Within r²SCAN shifted to the HSE06 gap, PbZn4SiTeO10 [Pnma, no. 62] is found to have a static index of refraction (electronic only) of 1.92, an optical permittivity ε_opt of 3.70, a refractive index at a wavelength of 589 nm of 1.96, an optical birefringence (λ → ∞) of 0.012, a 589 nm birefringence of 0.013 and an Abbe value of 31.
Within r²SCAN+rVV10 shifted to the HSE06 gap, C18H22Br4Hg2S2 [P-1, no. 2] is found to have a static index of refraction (electronic only) of 1.88, an optical permittivity ε_opt of 3.55, a refractive index at a wavelength of 589 nm of 1.94, an optical birefringence (λ → ∞) of 0.220, a 589 nm birefringence of 0.247 and an Abbe value of 20.
Within r²SCAN shifted to the HSE06 gap with spin–orbit coupling, KSbPo2 [C2/c] is found to have a static index of refraction (electronic only) of 3.72, an optical permittivity ε_opt of 13.9, a refractive index at a wavelength of 589 nm of 3.04, an optical birefringence (λ → ∞) of 1.451, a 589 nm birefringence of 0.655 and a threshold energy for direct absorption of 1 per micrometer of 0.75 eV.
Within r²SCAN+rVV10 shifted to the HSE06 gap, Ag2TeSe2S [Cmc21, no. 36] is found to have a static index of refraction (electronic only) of 2.78, an optical permittivity ε_opt of 7.73, a refractive index at a wavelength of 589 nm of 3.35, an optical birefringence (λ → ∞) of 0.323, a 589 nm birefringence of 0.660 and a threshold energy for direct absorption of 1 per micrometer of 2.19 eV.
Within r²SCAN+U shifted to the HSE06 gap, Cr(OH)F [P212121, no. 19] is found to have a static index of refraction (electronic only) of 1.70, an optical permittivity ε_opt of 2.91, a refractive index at a wavelength of 589 nm of 1.73, an optical birefringence (λ → ∞) of 0.018, a 589 nm birefringence of 0.021 and an Abbe value of 30.
Within r²SCAN+rVV10 shifted to the HSE06 gap, CoAu2(CN)8·8H2O [P-1, no. 2] is found to have a static index of refraction (electronic only) of 1.61, an optical permittivity ε_opt of 2.59, a refractive index at a wavelength of 589 nm of 1.63, an optical birefringence (λ → ∞) of 0.206, a 589 nm birefringence of 0.219 and an Abbe value of 45.
Within r²SCAN shifted to the HSE06 gap, Mg2ScO2(PO4) [C2/c] is found to have a static index of refraction (electronic only) of 1.70, an optical permittivity ε_opt of 2.89, a refractive index at a wavelength of 589 nm of 1.72, an optical birefringence (λ → ∞) of 0.088, a 589 nm birefringence of 0.094 and an Abbe value of 55.
Within r²SCAN+U shifted to the HSE06 gap, pseudobrookite Fe2TiO5 is found to have a static index of refraction (electronic only) of 2.22, an optical permittivity ε_opt of 4.92, a refractive index at a wavelength of 589 nm of 2.32, an optical birefringence (λ → ∞) of 0.013, a 589 nm birefringence of 0.007 and an Abbe value of 15. Experiment gives it a refractive index of 2.39 (pseudobrookite, at 589 nm).
PaHTe2 [R3m] was studied in r²SCAN+rVV10 shifted to the HSE06 gap, where its static index of refraction (electronic only) equals 3.38, its optical permittivity ε_opt equals 11.4, its refractive index at a wavelength of 589 nm equals 5.39, its optical birefringence (λ → ∞) equals 0.179, its 589 nm birefringence equals 1.385 and its threshold energy for direct absorption of 1 per micrometer equals 1.85 eV.
Within r²SCAN+rVV10 shifted to the HSE06 gap, C7H8BNO2 [P212121, no. 19] is found to have a static index of refraction (electronic only) of 1.69, an optical permittivity ε_opt of 2.87, a refractive index at a wavelength of 589 nm of 1.72, an optical birefringence (λ → ∞) of 0.111, a 589 nm birefringence of 0.123 and an Abbe value of 33.
C26H10F2N4S2 [P-1] was studied in r²SCAN+rVV10 shifted to the HSE06 gap, where its static index of refraction (electronic only) equals 2.42, its optical permittivity ε_opt equals 5.83, its optical birefringence (λ → ∞) equals 1.026, its 589 nm birefringence equals 1.170, its threshold energy for direct absorption of 1 per micrometer equals 0.94 eV and its computed onset energy in excess of the band gap E_g equals 0.05 eV.
LaSnTe3 [C2/m] was studied in r²SCAN+rVV10 shifted to the HSE06 gap, where its static index of refraction (electronic only) equals 3.59, its optical permittivity ε_opt equals 12.9, its refractive index at a wavelength of 589 nm equals 4.52, its optical birefringence (λ → ∞) equals 0.728, its 589 nm birefringence equals 1.016 and its threshold energy for direct absorption of 1 per micrometer equals 1.11 eV.